DFT results

Crystal  Space group  Case  Method  Remark  Result  lab value
CoPt  R3m  -  MS-B86bl  -  density of states within about 0.4 eV of the Fermi level 0.956 states/eV per atom; spin polarisation near the Fermi level -40.22 %; largest spin moment on one atom 1.969 μB  CoPt (CuAuI type, P4/mmm): ordered moment = 1.6 μB (for Co, atomically ordered)
In<sub>3</sub>Al<sub>3</sub>P<sub>5</sub>Sb  P3m1  -  GGA-PBEsol  -  density of states within about 0.4 eV of the Fermi level 0.096 states/eV per atom  -
BaNbAs  P4/nmm  neutral Ba interstitial, 48-site supercell  HSE  -  density of states within about 0.4 eV of the Fermi level 0.399 states/eV per atom  -
TiTaC  R3m  neutral Ti-site vacancy (site 1 of 2), 24-site supercell  HSEsol  -  density of states within about 0.4 eV of the Fermi level 0.372 states/eV per atom  -
Ti<sub>3</sub>HfCN<sub>3</sub>  Amm2  -  WC  -  density of states within about 0.4 eV of the Fermi level 0.356 states/eV per atom  -
NbMo<sub>5</sub>  C2/m  substitutional Hf on the Nb site, on 1 of 6 sublattice sites  HSE03  -  density of states within about 0.4 eV of the Fermi level 0.482 states/eV per atom  -
CrWN2  Cm  Mo substituting for W, 1 in 8  GAM  -  density of states within about 0.4 eV of the Fermi level 0.399 states/eV per atom; net spin moment of the cell 0.061 μB; largest spin moment on one atom 3.004 μB  -
YSc<sub>4</sub>  I4/mmm  neutral Y-on-Sc antisite defect (next to 12 Sc), 25-site supercell  GGA-PBEsol  -  density of states within about 0.4 eV of the Fermi level 1.721 states/eV per atom  -
ScPtNiSn  F-43m  neutral Sn-on-Pt antisite, 32-atom cell  HSE  -  density of states within about 0.4 eV of the Fermi level 0.343 states/eV per atom  -
ordered PtGe<sub>0.5</sub>Si<sub>0.5</sub>  Pmc2<sub>1</sub>  neutral Pt-site vacancy (site 1 of 4), 32-site supercell  GGA-PBEsol  -  density of states within about 0.4 eV of the Fermi level 0.267 states/eV per atom  -
Mn5Si3-type Y<sub>5</sub>Si<sub>3</sub>  -  substitutional Pt on the Si site, on 1 of 12 sublattice sites  r²SCAN  -  density of states within about 0.4 eV of the Fermi level 0.627 states/eV per atom  -
BaMgAuZn  R3m  neutral Mg-on-Au antisite defect, 32-site supercell  r2SCAN-L  -  density of states within about 0.4 eV of the Fermi level 0.629 states/eV per atom  -
ordered Zr<sub>0.5</sub>Ti<sub>0.5</sub>Te<sub>0.75</sub>SeS<sub>0.25</sub>  Pm  -  LDA  -  density of states within about 0.4 eV of the Fermi level 0.383 states/eV per atom  -
Y<sub>2</sub>Au<sub>3</sub>Zn<sub>4</sub>Al  P-4m2  substitutional Ag on the Zn site (site 3 of 3), on 1 of 16 sublattice sites  TM  -  density of states within about 0.4 eV of the Fermi level 0.477 states/eV per atom  -
Ti3Pt2Si3  Cmcm  Nb substituting for Ti (15-fold site), 1 in 18  GGA-PBEsol  -  density of states within about 0.4 eV of the Fermi level 0.570 states/eV per atom  -
TaMoSe<sub>2</sub>Te<sub>2</sub>  P3m1  substitutional Sb on the Te site (site 1 of 4), on 1 of 12 sublattice sites  r2SCAN+rVV10  -  density of states within about 0.4 eV of the Fermi level 0.479 states/eV per atom; spin polarisation near the Fermi level -10.75 %  -
Ti<sub>2</sub>NbC<sub>2</sub>N  I4mm  -  BEEF-vdW  -  density of states within about 0.4 eV of the Fermi level 0.347 states/eV per atom  -
Pd<sub>2</sub>AsSe  P2<sub>1</sub>/c  -  GGA-PBEsol  -  density of states within about 0.4 eV of the Fermi level 0.479 states/eV per atom; shear modulus (Hill average) 27.97 GPa; Young's modulus (Hill average) 77.34 GPa; Poisson's ratio (Hill average) 0.382; longitudinal speed of sound in a polycrystal 4.117 km/s; transverse speed of sound in a polycrystal 1.797 km/s  -
Y2PdCu3Ga4  C222  Zn substituting for Ga (site 3 of 3), 1 in 12  GGA-PBEsol  -  density of states within about 0.4 eV of the Fermi level 0.502 states/eV per atom  -
Hf<sub>4</sub>CrN<sub>3</sub>  P6<sub>3</sub>/mmc  -  TASK  -  density of states within about 0.4 eV of the Fermi level 0.341 states/eV per atom; spin polarisation near the Fermi level 22.59 %; largest spin moment on one atom 3.417 μB  -
Y<sub>2</sub>AuCuSi<sub>2</sub>  P-6m2  substitutional Pt on the Cu site, on 1 of 4 sublattice sites  HSE  -  density of states within about 0.4 eV of the Fermi level 0.222 states/eV per atom  -
Ti<sub>5</sub>Ga<sub>3</sub>  I4/mcm  -  HISS  -  density of states within about 0.4 eV of the Fermi level 0.372 states/eV per atom; spin polarisation near the Fermi level 17.39 %; largest spin moment on one atom 0.777 μB  -
MnPd<sub>9</sub>Au<sub>2</sub>  P4/mmm  -  GGA-PBEsol  -  density of states within about 0.4 eV of the Fermi level 1.150 states/eV per atom; spin polarisation near the Fermi level 5.81 %; largest spin moment on one atom 3.929 μB  -
D019 Fe3Ge  P63/mmc  Cr substituting for Fe, 1 in 18  r²SCAN  -  density of states within about 0.4 eV of the Fermi level 0.534 states/eV per atom; spin polarisation near the Fermi level -16.85 %; net spin moment of the cell 40.48 μB; largest spin moment on one atom 2.515 μB  -
Ti<sub>7</sub>C<sub>2</sub>N<sub>5</sub>  R-3m  -  GGA-PBEsol  -  density of states within about 0.4 eV of the Fermi level 0.354 states/eV per atom; shear modulus (Hill average) 204.3 GPa; Young's modulus (Hill average) 496.6 GPa; elastic constant C11 553.5 GPa; elastic constant C12 152.1 GPa; elastic constant C13 168.2 GPa  -
W2TiMoSe8  Pmm2  -  vdW-DF-cx  -  density of states within about 0.4 eV of the Fermi level 0.337 states/eV per atom  -
RuPt<sub>6</sub>Pd  P4/mmm  neutral Pt-site vacancy (next to 8 Pt and 4 Ru), 32-site supercell  GGA-PBEsol  -  density of states within about 0.4 eV of the Fermi level 1.299 states/eV per atom  -
L10 PtMn  -  -  GGA-PBEsol  not the ground state  density of states within about 0.4 eV of the Fermi level 0.680 states/eV per atom; spin polarisation near the Fermi level 2.42 %; largest spin moment on one atom 3.804 μB  ordered moment = 4.3 μB (tetragonal, for Mn, 290 K)
CrNi<sub>5</sub>P  P4/mmm  -  r²SCAN  -  density of states within about 0.4 eV of the Fermi level 0.766 states/eV per atom; spin polarisation near the Fermi level 59.34 %; largest spin moment on one atom 2.846 μB  -
ordered HfSe<sub>1.5</sub>Te<sub>0.5</sub>  P3m1  neutral Hf-site vacancy (site 3 of 4), 36-site supercell  rVV10  -  density of states within about 0.4 eV of the Fermi level 0.157 states/eV per atom  -
PtCu4Ni2  P-1  -  r2SCAN+rVV10  -  density of states within about 0.4 eV of the Fermi level 0.832 states/eV per atom  -
HfIr<sub>6</sub>Ga<sub>5</sub>  Immm  neutral Ir-on-Ga antisite defect (next to 6 Ga and 8 Ir), 24-site supercell  HSE  -  density of states within about 0.4 eV of the Fermi level 0.239 states/eV per atom  -